Q: What does PBEsol+SOC give for BaPdZn2 [R3m]?
A: The average DOS within approximately ±0.2 eV of the Fermi level is 0.591 states/eV per atom and the mean Fermi speed is 5.189 10⁵ m/s.

Task: estimate the RPA@r²SCAN result for ZnMg2O3 [P4/nmm].
Answer: formation energy per atom -2.6 eV atom⁻¹

Task: estimate the DFT (r2SCAN) result for Sr2GeO4 [P21/m] (at 4 GPa) (remark: without LO-TO splitting).
Answer: ω_max(Γ) 768 cm⁻¹

Q: What does hybrid DFT (HSE06) give for IrKTe2 [P-3m1] (remark: without LO-TO splitting)?
A: The ω_max(Γ) is 190 cm⁻¹.

Q: What does DFT (PBEsol) give for IrNaCs2Cl6 [P-3m1]?
A: The B0 is 9 GPa.

Q: What does DFT (r2SCAN) give for InAg2Au3 [P-6m2]?
A: The volume is 18 Å³ per atom.

Q: What does AM05 give for Pb5Sn3Rh4 [P-43m] (+2.4% axial strain in the [110] direction)?
A: The volume is 23 Å³ per atom.

Task: estimate the hybrid DFT (HSE06) result for SnTiScN [P6_3mc] (remark: doubtful: it includes the strain energy of another functional's geometry).
Answer: formation energy per atom -1.2 eV atom⁻¹

Task: estimate the DFT (r2SCAN) result for MnCoSi4 [P4/mmm] (on the lattice of MnOsSi4).
Answer: mean nearest-neighbour distance 2.416 angstrom and average distance from the Co site to its 8 nearest neighbors 2.424 angstrom

Task: estimate the DFT (PBEsol) result for Al2GaP2As [I-4m2] (+1.5% axial strain in the [110] direction) (remark: without LO-TO splitting).
Answer: ω_max(Γ) 433 cm⁻¹

Task: estimate the DFT (PBEsol) result for Zn2Hg2Se3Te [Cm] ((001)-plane biaxial strain: +2.4%, cell clamped out of plane).
Answer: frequency of the lowest Γ-point optical mode (negative values denote imaginary frequencies) 26.07 cm⁻¹

Q: What does r²SCAN+rVV10 give for Cu2CoSnS4 (copper cobalt tin sulfide) [I-42m] (remark: not the ground state)?
A: The formation energy per atom is -0.5 eV atom⁻¹.